{"compound": "amorphous HfO2 with 6.7 OH per nm²", "system": "reaction O-H* + GaCl3 → O-GaCl2* + HCl at a full inhibitor layer of aniline (bound by aniline + OH* → C6H6N* + H2O; 4.2 per nm²), 1.19 nm² cell", "method": "r²SCAN+rVV10", "remark": "not checked against measurements; one patch of a glass that a learned potential made", "ΔE‡ relative to the separated reactants [eV]": 0.39, "surface reaction barrier starting from the adsorbed state [eV]": 1.53, "shift of the transition-state energy by the inhibitor, inhibited less uninhibited surface, each at its best site [eV]": 1.60, "adsorbed-product state energy with respect to the isolated reactants [eV]": 0.31, "E(separated products) − E(separated reactants) [eV]": -0.23}
{"compound": "clean copper (111) surface", "system": "reaction Ru(EtCp)2 → C14H17Ru* + H* (by C-H scission; Ru(EtCp)2 = bis(ethylcyclopentadienyl)ruthenium) at a full inhibitor layer of butyl(dimethylamino)dimethylsilane (bound by SiMe2(nBu)(NMe2) → SiC8H20N* + ½ H2; 1.3 per nm²), 1.48 nm² of surface per supercell", "method": "rev-vdW-DF2//r²SCAN+rVV10", "remark": "not checked against measurements; an unconfirmed saddle", "ΔE‡ relative to the separated reactants [eV]": 1.19, "surface reaction barrier starting from the adsorbed state [eV]": 1.96, "shift of the transition-state energy by the inhibitor, inhibited less uninhibited surface, each at its best site [eV]": 0.85}
{"compound": "clean cobalt (0001) surface", "system": "MoCl5 adsorbed on a full inhibitor layer of ethanol (bound by EtOH → C2H5O* + ½ H2; 5.4 per nm²), less one molecule per cell,, 1.47 nm² of surface per supercell", "method": "transition-state theory on r²SCAN+rVV10", "remark": "not checked against measurements; the reference layer relaxed to a lower form; with estimated vibrations", "molecular desorption activation energy from the local Arrhenius slope at 400 °C [eV]": 3.71, "log10 of the pre-exponential for desorption of the adsorbed molecule without reaction, in s⁻¹, at 400 °C": 17.9, "log10 of the molecular desorption rate constant in s⁻¹ at 250 °C": -17.9, "log10 of the molecular desorption rate constant in s⁻¹ at 400 °C": -9.9, "log10 of the molecular desorption rate constant in s⁻¹ at 550 °C": -4.8}
{"compound": "OH-terminated wz-CoO(0001), 5.7 bridge-bonded OH per nm², a model for cobalt's native oxide", "system": "reaction HfCl4 → HfCl3* + Cl* at a full inhibitor layer of (dimethylamino)trimethylsilane (bound by SiMe3(NMe2) + H* → SiC3H9* + C2H7N; 2.8 per nm²), 1.40 nm² supercell, gas pressure 10 Pa", "method": "transition-state theory on HSE06-D3(BJ)//r²SCAN+rVV10", "remark": "not checked against measurements; a product has no bond to the surface, and might desorb; a surface atom is drawn up, over an unknown barrier; the product can fall back, so it assumes a further step that takes 1 s; with estimated vibrations", "common logarithm of the net per-site reaction rate in s⁻¹ at 150 °C, competition from other reactions ignored": -13.0, "common logarithm of the net per-site reaction rate in s⁻¹ at 250 °C, competition from other reactions ignored": -10.7, "common logarithm of the net per-site reaction rate in s⁻¹ at 350 °C, competition from other reactions ignored": -10.1}
{"compound": "clean ruthenium (0001) surface", "system": "trihydrido(trimethylamine)aluminium adsorbed on a full inhibitor layer of (dimethylamino)trimethylsilane (bound by SiMe3(NMe2) → SiC5H14N* + ½ H2; 1.9 per nm²), less one molecule per cell,, 1.57 nm² of surface per supercell", "method": "r²SCAN+rVV10", "remark": "not checked against measurements", "molecular E_ads, negative for exothermic adsorption [eV]": -3.97}
{"compound": "amorphous SiO2 dried to 1.4 free OH per nm², with strained Si atoms exposed", "system": "reaction HfCl4 → HfCl3* + Cl* at a full inhibitor layer of (dimethylamino)trimethylsilane (bound by SiMe3(NMe2) → SiC3H9* + C2H6N*; 0.7 per nm²), 1.45 nm² supercell, gas pressure 10 Pa", "method": "transition-state theory on r²SCAN+rVV10", "remark": "not checked against measurements; one patch of a glass that a learned potential made; the product can fall back, so it assumes a further step that takes 1 s; the slab has a lower form; with estimated vibrations", "common logarithm of the net per-site reaction rate in s⁻¹ at 150 °C, competition from other reactions ignored": 0.0, "common logarithm of the net per-site reaction rate in s⁻¹ at 250 °C, competition from other reactions ignored": -0.5, "common logarithm of the net per-site reaction rate in s⁻¹ at 350 °C, competition from other reactions ignored": -2.1}
{"compound": "θ-TaN(0001) terminated by a full layer of NH at the next N sites", "system": "reaction N-H* + MoF6 → N-MoF5* + HF, 0.89 nm² of surface per supercell", "method": "rev-vdW-DF2//r²SCAN+rVV10", "remark": "not checked against measurements; its electronic state is in doubt", "adsorbed-product state energy with respect to the isolated reactants [eV]": -0.94, "E(separated products) − E(separated reactants) [eV]": -0.84, "by-product desorption energy [eV]": 0.10}
{"compound": "pristine Ge(100) with tilted dimers in a p(2×2) arrangement", "system": "reaction Si2H6 → SiH3* + SiH3*, 1.28 nm² supercell, gas pressure 10 Pa", "method": "transition-state theory on optB88-vdW//r²SCAN+rVV10", "remark": "r2SCAN+rVV10 missed its lab check on sticking probabilities; a higher saddle may lie on the way; a lower path may exist; an unconfirmed saddle; the product may have a lower form; with estimated vibrations", "common logarithm of the net per-site reaction rate in s⁻¹ at 150 °C, competition from other reactions ignored": -4.3, "common logarithm of the net per-site reaction rate in s⁻¹ at 250 °C, competition from other reactions ignored": -3.5, "common logarithm of the net per-site reaction rate in s⁻¹ at 350 °C, competition from other reactions ignored": -2.9, "common logarithm of the net per-site reaction rate in s⁻¹ at 450 °C, competition from other reactions ignored": -2.5}